First-principles data

DFT-HSE06 gives a Sr substitutional on Hf paired with a C substitutional on O in m-HfO2 (ground-state structure at each charge state q) (remark: the pair may not be bound; not checked against measurements) a relaxation volume (charge -3, Fermi level at the valence band top) of 21.5 Å³ and a relaxation volume (charge -3, Fermi level at the conduction band bottom) of 21.4 Å³. DFT-PBEsol predicts that W in an interstitial position in Si2N2O (Cmc21, #36) (ground-state configuration along the migration path) (remark: not checked against measurements) has a relaxation volume (charge +2, Fermi level at the valence band top) of -4.9 Å³ and a relaxation volume (charge +2, Fermi level at the conduction band bottom) of 15.9 Å³. DD-r²SCAN predicts that a Zr substitutional on Al paired with a Ti substitutional on Al in w-AlN (ground-state structure at each charge state q) (remark: not checked against measurements) has a relaxation volume (charge 0) of 13.6 Å³, a slope of the formation energy with tensile biaxial strain in the (001) plane (charge 0) of -472 meV/%, a slope of the formation energy with tensile strain under uniaxial stress along [100] (charge 0, minimum over orientations) of -174 meV/% and a slope of the formation energy with tensile strain under uniaxial stress along [100] (charge 0, maximum over orientations) of -165 meV/%. DFT-HSE06 gives Cl on O's site next to Zn on Al's site in α-Al2O3 (R-3c) (in its lowest form at each charge) (remark: not checked against measurements) a relaxation volume (charge +1, Fermi level at the valence band top) of 17.5 Å³ and a relaxation volume (charge +1, Fermi level at the conduction band bottom) of 25.7 Å³. DFT-HSE06 predicts that Li on Be's site next to Li on Be's site in wurtzite BeO (P63mc) (in its lowest form at each charge) (remark: not checked against measurements) has a relaxation volume (charge 0) of 11.5 Å³, a slope of the formation energy with tensile biaxial strain in the (001) plane (charge 0) of -213 meV/%, a slope of the formation energy with tensile strain under uniaxial stress along [100] (charge 0, minimum over orientations) of -155 meV/% and a slope of the formation energy with tensile strain under uniaxial stress along [100] (charge 0, maximum over orientations) of 35 meV/%. HSEsol predicts that Mg on Al's site next to interstitial H in rhombohedral LaAlO3 (R-3c) (in its lowest form at each charge) (remark: rough, as the host's stress is far from linear; not checked against measurements) has a relaxation volume (charge 0) of 9.5 Å³, a slope of the formation energy with tensile biaxial strain in the (001) plane (charge 0) of -229 meV/%, a slope of the formation energy with tensile strain under uniaxial stress along [100] (charge 0, minimum over orientations) of -82 meV/% and a slope of the formation energy with tensile strain under uniaxial stress along [100] (charge 0, maximum over orientations) of 30 meV/%. DD-r²SCAN predicts that a N substitutional on O paired with a N substitutional on O in alpha-quartz GeO2 (ground-state structure at each charge state q) (remark: the pair may not be bound; not checked against measurements) has a relaxation volume (charge -2, Fermi level at the valence band top) of 3.0 Å³, a relaxation volume (charge -2, Fermi level at the conduction band bottom) of -12.1 Å³, a slope of the formation energy with tensile biaxial strain in the (001) plane (charge -2, Fermi level at the valence band top) of -17 meV/% and a slope of the formation energy with tensile strain under uniaxial stress along [100] (charge -2, Fermi level at the valence band top) of -6 meV/%. DFT-r2SCAN predicts that Al on Si's site next to Al on Si's site in α-quartz SiO2 (P3221) (in its lowest form at each charge) (remark: not checked against measurements) has a relaxation volume (charge -1, Fermi level at the valence band top) of 17.8 Å³ and a relaxation volume (charge -1, Fermi level at the conduction band bottom) of 2.9 Å³. DFT-r2SCAN gives interstitial C paired with a Mg substitutional on Si in 4H-SiC (ground-state structure at each charge state q) (remark: not checked against measurements) a relaxation volume (charge -2, Fermi level at the valence band top) of 18.4 Å³, a relaxation volume (charge -2, Fermi level at the conduction band bottom) of 17.6 Å³, a slope of the formation energy with tensile biaxial strain in the (001) plane (charge -2, Fermi level at the valence band top) of -440 meV/%, a slope of the formation energy with tensile strain under uniaxial stress along [100] (charge -2, Fermi level at the valence band top, minimum over orientations) of -294 meV/% and a slope of the formation energy with tensile strain under uniaxial stress along [100] (charge -2, Fermi level at the valence band top, maximum over orientations) of -117 meV/%. DFT-HSE06 gives an Y substitutional on In in ZB InP (ground-state structure at each charge state q) a relaxation volume (charge 0) of 11.2 Å³, a slope of the formation energy with tensile biaxial strain in the (001) plane (charge 0) of -45 meV/% and a slope of the formation energy with tensile strain under uniaxial stress along [110] (charge 0) of -22 meV/%. DFT-r2SCAN gives F in an interstitial position in Mo2C (molybdenum carbide) (Pbcn, #60) (most stable position, F coordination: 3 Mo + 1 C) (remark: rough, from a coarse k-mesh) a relaxation volume of 9.9 Å³. DFT-HSE06 predicts that Li in an interstitial position paired with a Pt substitutional in Si-I (ground-state structure at each charge state q) (remark: the spin is unsure) has a relaxation volume (charge +1, Fermi level at the valence band top) of 3.6 Å³, a relaxation volume (charge +1, Fermi level at the conduction band bottom) of 0.7 Å³, a slope of the formation energy with tensile biaxial strain in the (001) plane (charge +1, Fermi level at the valence band top, minimum over orientations) of -107 meV/%, a slope of the formation energy with tensile biaxial strain in the (001) plane (charge +1, Fermi level at the valence band top, maximum over orientations) of 12 meV/%, a slope of the formation energy with tensile strain under uniaxial stress along [110] (charge +1, Fermi level at the valence band top, minimum over orientations) of -133 meV/% and a slope of the formation energy with tensile strain under uniaxial stress along [110] (charge +1, Fermi level at the valence band top, maximum over orientations) of 33 meV/%. DFT-r2SCAN gives a P substitutional paired with a Bi substitutional in Ge-I (ground-state structure at each charge state q) a relaxation volume (charge 0) of 12.8 Å³, a slope of the formation energy with tensile biaxial strain in the (001) plane (charge 0) of -75 meV/%, a slope of the formation energy with tensile strain under uniaxial stress along [110] (charge 0, minimum over orientations) of -60 meV/% and a slope of the formation energy with tensile strain under uniaxial stress along [110] (charge 0, maximum over orientations) of -13 meV/%. DFT-HSE06 gives a Zn substitutional on Cu paired with a Na substitutional on Cu in cuprite (Cu2O) (ground-state structure at each charge state q) (remark: not checked against measurements) a relaxation volume (charge +1, Fermi level at the valence band top) of 10.5 Å³, a relaxation volume (charge +1, Fermi level at the conduction band bottom) of 14.4 Å³, a slope of the formation energy with tensile biaxial strain in the (001) plane (charge +1, Fermi level at the valence band top, minimum over orientations) of -25 meV/%, a slope of the formation energy with tensile biaxial strain in the (001) plane (charge +1, Fermi level at the valence band top, maximum over orientations) of -22 meV/%, a slope of the formation energy with tensile strain under uniaxial stress along [110] (charge +1, Fermi level at the valence band top, minimum over orientations) of -26 meV/% and a slope of the formation energy with tensile strain under uniaxial stress along [110] (charge +1, Fermi level at the valence band top, maximum over orientations) of 10 meV/%. DFT-r2SCAN predicts that a Si antisite on the N site paired with a C substitutional on N in beta-Si3N4 (ground-state structure at each charge state q) (remark: the pair may not be bound; not checked against measurements) has a relaxation volume (charge -2, Fermi level at the valence band top) of 16.1 Å³, a relaxation volume (charge -2, Fermi level at the conduction band bottom) of 11.5 Å³, a slope of the formation energy with tensile biaxial strain in the (001) plane (charge -2, Fermi level at the valence band top) of -327 meV/%, a slope of the formation energy with tensile strain under uniaxial stress along [100] (charge -2, Fermi level at the valence band top, minimum over orientations) of -261 meV/% and a slope of the formation energy with tensile strain under uniaxial stress along [100] (charge -2, Fermi level at the valence band top, maximum over orientations) of 140 meV/%. HSEsol gives a Sc substitutional on Hf paired with a F substitutional on O in HfZrO4 (hafnium zirconium oxide) (Pc, #7) (chemically ordered alloy, most stable configuration at every charge state) (remark: not checked against measurements) a relaxation volume (charge 0) of 0.2 Å³, a slope of the formation energy with tensile biaxial strain in the (001) plane (charge 0) of 12 meV/% and a slope of the formation energy with tensile strain under uniaxial stress along [100] (charge 0) of 5 meV/%. DD-r²SCAN predicts that Mg on Ga's site next to O on As's site in zinc-blende GaAs (F-43m) (in its lowest form at each charge) has a relaxation volume (charge -1, Fermi level at the valence band top) of -12.5 Å³, a relaxation volume (charge -1, Fermi level at the conduction band bottom) of -30.6 Å³, a slope of the formation energy with tensile biaxial strain in the (001) plane (charge -1, Fermi level at the valence band top, minimum over orientations) of 42 meV/%, a slope of the formation energy with tensile biaxial strain in the (001) plane (charge -1, Fermi level at the valence band top, maximum over orientations) of 117 meV/%, a slope of the formation energy with tensile strain under uniaxial stress along [110] (charge -1, Fermi level at the valence band top, minimum over orientations) of -17 meV/% and a slope of the formation energy with tensile strain under uniaxial stress along [110] (charge -1, Fermi level at the valence band top, maximum over orientations) of 86 meV/%. DFT-r2SCAN gives Hf on La's site next to a vacancy of La in hexagonal La2O3 (P-3m1) (in its lowest form at each charge) (remark: not checked against measurements) a relaxation volume (charge -3, Fermi level at the valence band top) of 3.6 Å³ and a relaxation volume (charge -3, Fermi level at the conduction band bottom) of 2.7 Å³. DD-r²SCAN predicts that interstitial O paired with a Hf substitutional on Y in cubic Y2O3 (Ia-3, #206) (ground-state structure at each charge state q) (remark: not checked against measurements) has a relaxation volume (charge -2, Fermi level at the valence band top) of 3.6 Å³ and a relaxation volume (charge -2, Fermi level at the conduction band bottom) of -5.8 Å³. DFT-r2SCAN gives Zn in an interstitial position in zircon-type HfSiO4 (ground-state configuration along the migration path) (remark: not checked against measurements) a relaxation volume (charge 0) of 12.7 Å³. DFT-r2SCAN predicts that a vacancy on the Zn sublattice paired with a Be substitutional on Zn in sphalerite (ZnS) (ground-state configuration along the migration path) (remark: not checked against measurements) has a relaxation volume (charge -2, Fermi level at the valence band top) of -19.6 Å³ and a relaxation volume (charge -2, Fermi level at the conduction band bottom) of -38.4 Å³. DFT-r2SCAN predicts that H in an interstitial position paired with a Sn substitutional in cubic diamond (C) (ground-state structure at each charge state q) has a relaxation volume (charge +1, Fermi level at the valence band top) of 19.3 Å³, a relaxation volume (charge +1, Fermi level at the conduction band bottom) of 20.2 Å³, a slope of the formation energy with tensile biaxial strain in the (001) plane (charge +1, Fermi level at the valence band top) of -972 meV/%, a slope of the formation energy with tensile strain under uniaxial stress along [110] (charge +1, Fermi level at the valence band top, minimum over orientations) of -537 meV/% and a slope of the formation energy with tensile strain under uniaxial stress along [110] (charge +1, Fermi level at the valence band top, maximum over orientations) of -422 meV/%. RPBE predicts that He in an interstitial position in Co (Fm-3m, #225) (FM state, most stable position, He 4-fold coordinated to Co) (remark: rough, from a coarse k-mesh) has a relaxation volume of 8.6 Å³. DFT-r2SCAN predicts that Ar in an interstitial position in TiSi2 (titanium silicide) (Cmcm, #63) (minimum-energy Ar site, neighbors: 2 Ti and 7 Si, with Si dislodged from host lattice sites) (remark: rough, from a coarse k-mesh) has a relaxation volume of 32.4 Å³. DFT-r2SCAN predicts that a Zr-vacancy complex in W (Im-3m, #229) (ground-state configuration along the migration path) (remark: the same calculation in PBEsol missed its lab check) has a relaxation volume of -0.9 Å³. DD-r²SCAN gives a vacancy on the In sublattice paired with a Mg substitutional on In in bixbyite In2O3 (ground-state structure at each charge state q) (remark: not checked against measurements) a relaxation volume (charge 0) of 0.3 Å³. DD-r²SCAN gives a S substitutional on O paired with a Li substitutional on Ga in monoclinic Ga2O3 (ground-state structure at each charge state q) (remark: not checked against measurements) a relaxation volume (charge -2, Fermi level at the valence band top) of 10.6 Å³, a relaxation volume (charge -2, Fermi level at the conduction band bottom) of -3.8 Å³, a slope of the formation energy with tensile biaxial strain in the (001) plane (charge -2, Fermi level at the valence band top) of -142 meV/% and a slope of the formation energy with tensile strain under uniaxial stress along [100] (charge -2, Fermi level at the valence band top) of -6 meV/%. DFT-PBEsol predicts that Al on Ag's site next to a vacancy of Ag in Ag (Fm-3m) (in the lowest form on its migration path) (remark: a rival form or path lies close; this method missed its lab check) has a relaxation volume of -7.4 Å³. DFT-r2SCAN predicts that He_i migration in ZrSi2 (zirconium silicide) (Cmcm, #63) (highest saddle point along the three-dimensional migration path, He adjacent to 1 Zr and 2 Si) (remark: rough, from a coarse k-mesh) has a relaxation volume of 12.7 Å³. HSEsol predicts that Be in an interstitial position paired with a Li substitutional on Ga in alpha-GaN (ground-state structure at each charge state q) (remark: not checked against measurements) has a relaxation volume (charge +1, Fermi level at the valence band top) of 2.2 Å³, a relaxation volume (charge +1, Fermi level at the conduction band bottom) of 8.1 Å³, a slope of the formation energy with tensile biaxial strain in the (001) plane (charge +1, Fermi level at the valence band top) of -75 meV/%, a slope of the formation energy with tensile strain under uniaxial stress along [100] (charge +1, Fermi level at the valence band top, minimum over orientations) of -43 meV/% and a slope of the formation energy with tensile strain under uniaxial stress along [100] (charge +1, Fermi level at the valence band top, maximum over orientations) of 11 meV/%.